Crystal & Symmetry & Functional & Remark & Result \\
\hline
ScSnF$_{7}$ & P2$_{1}$/c & HSE & - & calculated direct band gap 7.68 eV; calculated band gap with SOC 7.67 eV; calculated min. direct gap (incl. SOC) 7.67 eV \\
CaP$_{2}$ & P2$_{1}$/c & r²SCAN & - & r2SCAN E$_{g}$ w/o SOC 1.09 eV \\
ZnMo$_{2}$O$_{4}$ & P1 & r²SCAN+U & - & DOS effective mass m$_{d}$* of the conduction band 0.48 m0; 300 K effective density of conduction-band states N$_{C}$ 8.3e+18 cm^-3; energy separation to the next conduction band of the same spin 0.45 eV; hole effective mass 8.4 m0; valence band DOS mass 4.6 m0; effective density of states in the valence band at 300 K 2.4e+20 cm^-3 \\
Li$_{3}$Pa$_{3}$Se$_{8}$ & R$\bar{3}$m & r²SCAN+rVV10 & - & density of states at the Fermi level 0.27 per eV per atom \\
C$_{12}$H$_{33}$F$_{12}$N$_{6}$NaO$_{12}$Si$_{2}$ & P$\bar{1}$ & r²SCAN+rVV10 & - & average Bader volume per Na atom 7.7 Å^3; average Bader volume per Si atom 2.3 Å^3; average Bader volume per C atom 6.3 Å^3; average Bader volume per O atom 16.5 Å^3; average Bader volume per N atom 11.8 Å^3; average Bader volume per H atom 3.5 Å^3 \\
Hf$_{3}$Zr$_{3}$Sn$_{2}$ & Pmmm & r²SCAN & - & hyperbolic spectral bandwidth Δ(ħω) 0.00 eV; average imaginary part of the interband relative permittivity (800–2500 nm) 45 \\
C$_{9}$H$_{12}$OS$_{5}$ & P$\bar{1}$ & r²SCAN+rVV10 & - & effective mass m$_{n}$* for electrons 14° away from [110] 1.9 m0; effective mass m$_{n}$* for electrons 8° away from [1$\bar{1}$$\bar{1}$] 4.3 m0; effective mass m$_{n}$* for electrons 8° away from [101] 9.5 m0 \\
Mo2Ni3P & P63/mmc & r²SCAN & metallic, and in good metals electrons carry most of the heat & Pugh's ductility index (B/G) 1.94; v$_{l}$ 7.01 km s⁻¹; speed of sound (transverse waves) 3.87 km s⁻¹; average speed of sound 4.31 km s⁻¹; Θ$_{D}$ 563 K; κ$_{min}$ 1.6 W m-1 K-1 \\